Simulation summary

V_Ru migration in RuSi in Pm-3m, #221 (self-diffusion, chemical potentials bounded by the elemental phases or spontaneous vacancy formation, competing compounds not considered) was studied in PBEsol on r²SCAN geometries (remark: the same calculation in r2SCAN missed its lab check; sensitive to the numerical settings; diffusion in real samples may be far faster), where its activation energy of diffusion with equilibrium vacancies (Ru-rich) equals 5.51 eV and its activation energy of diffusion with equilibrium vacancies (Si-rich) equals 4.59 eV. Ir migration by the vacancy mechanism in TiSi in Pnma (on Ti's site, paired with a vacancy of Ti, axes b < c < a, rich limits set by the pure elements or spontaneous vacancies, ignoring other compounds) was studied in RPBE on r²SCAN geometries (remark: the same calculation in r2SCAN missed its lab check; diffusion in real samples may be far faster), where its activation energy of diffusion with equilibrium vacancies (Ti-rich) equals 5.66 eV and its activation energy of diffusion with equilibrium vacancies (Si-rich) equals 4.18 eV. Au diffusion via vacancies in W2C in P-31m, #162 (W sublattice, paired with V_W, rich limits at the elemental references or the onset of spontaneous vacancy formation, other compounds not considered) was studied in PBEsol on r²SCAN geometries (remark: the same calculation in r2SCAN missed its lab check; diffusion in real samples may be far faster), where its activation energy of diffusion with equilibrium vacancies (W-rich) equals 4.55 eV and its activation energy of diffusion with equilibrium vacancies (C-rich) equals 4.44 eV. Y diffusion via vacancies in Ti5Si3 in P63/mcm, #193 (Ti sublattice, paired with V_Ti, rich limits at the elemental references or the onset of spontaneous vacancy formation, other compounds not considered) was studied in DFT (r2SCAN) (remark: this method missed its lab check; an upper bound; diffusion in real samples may be far faster), where its activation energy of diffusion with equilibrium vacancies (Ti-rich) equals 5.72 eV and its activation energy of diffusion with equilibrium vacancies (Si-rich) equals 4.42 eV. Within PBEsol on r²SCAN geometries, vanadium diffusion via vacancies in Ru2Al3 in I4/mmm, #139 (Ru sublattice, paired with V_Ru, rich limits at the elemental references or the onset of spontaneous vacancy formation, other compounds not considered) (remark: the same calculation in r2SCAN missed its lab check; an upper bound; diffusion in real samples may be far faster) is found to have an activation energy of diffusion with equilibrium vacancies (Ru-rich) of 5.56 eV and an activation energy of diffusion with equilibrium vacancies (Al-rich) of 3.89 eV. Cd diffusion via vacancies in WSi2 in I4/mmm, #139 (Si sublattice, paired with V_Si, rich limits at the elemental references or the onset of spontaneous vacancy formation, other compounds not considered) was studied in DFT (r2SCAN) (remark: this method missed its lab check; may not be converged with the cell's size; diffusion in real samples may be far faster), where its activation energy of diffusion with equilibrium vacancies (W-rich) equals 2.50 eV and its activation energy of diffusion with equilibrium vacancies (Si-rich) equals 2.97 eV. Os migration by the vacancy mechanism in WC in P-6m2 (on C's site, paired with a vacancy of C, rich limits set by the pure elements or spontaneous vacancies, ignoring other compounds) was studied in optB86b-vdW on r²SCAN geometries (remark: the same calculation in r2SCAN missed its lab check; an upper bound; diffusion in real samples may be far faster), where its activation energy of diffusion with equilibrium vacancies (W-rich) equals 4.41 eV and its activation energy of diffusion with equilibrium vacancies (C-rich) equals 4.90 eV. V_Al migration in PtAl2 in Fm-3m, #225 (self-diffusion, chemical potentials bounded by the elemental phases or spontaneous vacancy formation, competing compounds not considered) was studied in PBEsol on r²SCAN geometries (remark: the same calculation in r2SCAN missed its lab check; diffusion in real samples may be far faster), where its activation energy of diffusion with equilibrium vacancies (Pt-rich) equals 2.16 eV and its activation energy of diffusion with equilibrium vacancies (Al-rich) equals 3.46 eV. Within PBEsol on r²SCAN geometries, Rh diffusion via vacancies in V2N in P-31m, #162 (substitutional on the V site, paired with a V vacancy, chemical potentials limited by the elemental phases or spontaneous vacancy formation, competing compounds neglected) (remark: the same calculation in r2SCAN missed its lab check; diffusion in real samples may be far faster) is found to have an activation energy of diffusion with equilibrium vacancies (V-rich) of 5.37 eV and an activation energy of diffusion with equilibrium vacancies (N-rich) of 3.69 eV. Within DFT (r2SCAN), Ni diffusion via vacancies in RhAl in Pm-3m, #221 (Al sublattice, paired with V_Al, rich limits at the elemental references or the onset of spontaneous vacancy formation, other compounds not considered) (remark: this method missed its lab check; diffusion in real samples may be far faster) is found to have an activation energy of diffusion with equilibrium vacancies (Rh-rich) of 2.75 eV and an activation energy of diffusion with equilibrium vacancies (Al-rich) of 4.53 eV. Bi diffusion via vacancies in Ir in Fm-3m, #225 (Ir-site substitutional–vacancy pair, vacancy also on the Ir site) was studied in RPBE on r²SCAN geometries (remark: the same calculation in r2SCAN missed its lab check on differences between solutes), where its activation energy of diffusion with equilibrium vacancies equals 3.16 eV and its activation energy of diffusion at a fixed vacancy concentration equals 1.68 eV. Sb diffusion via vacancies in NbAl3 in I4/mmm, #139 (Al sublattice, paired with V_Al, rich limits at the elemental references or the onset of spontaneous vacancy formation, other compounds not considered) was studied in RPBE on r²SCAN geometries (remark: the same calculation in r2SCAN missed its lab check; diffusion in real samples may be far faster), where its activation energy of diffusion with equilibrium vacancies (Nb-rich) equals 1.82 eV and its activation energy of diffusion with equilibrium vacancies (Al-rich) equals 2.38 eV. Within RPBE on r²SCAN geometries, Au diffusion via vacancies in ZrC in Fm-3m, #225 (Zr sublattice, paired with V_Zr, rich limits at the elemental references or the onset of spontaneous vacancy formation, other compounds not considered) (remark: the same calculation in r2SCAN missed its lab check; an upper bound; a lower path may be missing; diffusion in real samples may be far faster) is found to have an activation energy of diffusion with equilibrium vacancies (Zr-rich) of 8.27 eV and an activation energy of diffusion with equilibrium vacancies (C-rich) of 7.40 eV. Y diffusion via vacancies in Rh in Fm-3m, #225 (Rh-site substitutional–vacancy pair, vacancy also on the Rh site) was studied in optB86b-vdW on r²SCAN geometries (remark: the same calculation in r2SCAN missed its lab check on differences between solutes), where its activation energy of diffusion with equilibrium vacancies equals 3.34 eV and its activation energy of diffusion at a fixed vacancy concentration equals 1.30 eV. Within optB86b-vdW on r²SCAN geometries, Sb diffusion via vacancies in Nb2N in P-31m, #162 (Nb sublattice, paired with V_Nb, rich limits at the elemental references or the onset of spontaneous vacancy formation, other compounds not considered) (remark: the same calculation in r2SCAN missed its lab check; diffusion in real samples may be far faster) is found to have an activation energy of diffusion with equilibrium vacancies (Nb-rich) of 5.65 eV and an activation energy of diffusion with equilibrium vacancies (N-rich) of 4.07 eV. Co diffusion via vacancies in HfC in Fm-3m, #225 (Hf sublattice, paired with V_Hf, rich limits at the elemental references or the onset of spontaneous vacancy formation, other compounds not considered) was studied in optB86b-vdW on r²SCAN geometries (remark: the same calculation in r2SCAN missed its lab check; a lower path may be missing; diffusion in real samples may be far faster), where its activation energy of diffusion with equilibrium vacancies (Hf-rich) equals 10.89 eV and its activation energy of diffusion with equilibrium vacancies (C-rich) equals 9.47 eV. Within RPBE on r²SCAN geometries, Pd diffusion via vacancies in NiSi2 in Fm-3m, #225 (Si sublattice, paired with V_Si, rich limits at the elemental references or the onset of spontaneous vacancy formation, other compounds not considered) (remark: the same calculation in r2SCAN missed its lab check; a lower, disordered structure isn't counted; may not be converged with the cell's size; diffusion in real samples may be far faster) is found to have an activation energy of diffusion with equilibrium vacancies (Ni-rich) of 1.73 eV and an activation energy of diffusion with equilibrium vacancies (Si-rich) of 2.20 eV. Within DFT (r2SCAN), Cr diffusion via vacancies in Ni2Al3 in P-3m1, #164 (Al sublattice, paired with V_Al, rich limits at the elemental references or the onset of spontaneous vacancy formation, other compounds not considered) (remark: this method missed its lab check; an upper bound; diffusion in real samples may be far faster) is found to have an activation energy of diffusion with equilibrium vacancies (Ni-rich) of 2.86 eV and an activation energy of diffusion with equilibrium vacancies (Al-rich) of 3.93 eV. Within PBEsol on r²SCAN geometries, vanadium diffusion via vacancies in HfB2 in P6/mmm, #191 (Hf sublattice, paired with V_Hf, rich limits at the elemental references or the onset of spontaneous vacancy formation, other compounds not considered) (remark: the same calculation in r2SCAN missed its lab check; may not be converged with the cell's size; diffusion in real samples may be far faster) is found to have an activation energy of diffusion with equilibrium vacancies (Hf-rich) of 10.97 eV and an activation energy of diffusion with equilibrium vacancies (B-rich) of 7.73 eV. Within RPBE on r²SCAN geometries, Sb diffusion via vacancies in Ta2N in P-31m, #162 (Ta sublattice, paired with V_Ta, rich limits at the elemental references or the onset of spontaneous vacancy formation, other compounds not considered) (remark: the same calculation in r2SCAN missed its lab check; diffusion in real samples may be far faster) is found to have an activation energy of diffusion with equilibrium vacancies (Ta-rich) of 4.96 eV and an activation energy of diffusion with equilibrium vacancies (N-rich) of 3.79 eV. Within DFT (r2SCAN), Ga diffusion via vacancies in NbSi2 in P6222, #180 (Si sublattice, paired with V_Si, rich limits at the elemental references or the onset of spontaneous vacancy formation, other compounds not considered) (remark: this method missed its lab check; diffusion in real samples may be far faster) is found to have an activation energy of diffusion with equilibrium vacancies (Nb-rich) of 2.33 eV and an activation energy of diffusion with equilibrium vacancies (Si-rich) of 3.13 eV. Pt diffusion via vacancies in OsAl in Pm-3m, #221 (Os sublattice, paired with V_Os, rich limits at the elemental references or the onset of spontaneous vacancy formation, other compounds not considered) was studied in DFT (r2SCAN) (remark: this method missed its lab check; an upper bound; diffusion in real samples may be far faster), where its activation energy of diffusion with equilibrium vacancies (Os-rich) equals 4.36 eV and its activation energy of diffusion with equilibrium vacancies (Al-rich) equals 3.48 eV. Within optB86b-vdW on r²SCAN geometries, Re diffusion via vacancies in RuTi in Pm-3m, #221 (Ru sublattice, paired with V_Ru, rich limits at the elemental references or the onset of spontaneous vacancy formation, other compounds not considered) (remark: the same calculation in r2SCAN missed its lab check; diffusion in real samples may be far faster) is found to have an activation energy of diffusion with equilibrium vacancies (Ru-rich) of 7.06 eV and an activation energy of diffusion with equilibrium vacancies (Ti-rich) of 5.53 eV. Vanadium diffusion via vacancies in CuAl2 in I4/mcm, #140 (Al sublattice, paired with V_Al, rich limits at the elemental references or the onset of spontaneous vacancy formation, other compounds not considered) was studied in RPBE on r²SCAN geometries (remark: the same calculation in r2SCAN missed its lab check; an upper bound; diffusion in real samples may be far faster), where its activation energy of diffusion with equilibrium vacancies (Cu-rich) equals 1.70 eV and its activation energy of diffusion with equilibrium vacancies (Al-rich) equals 1.93 eV.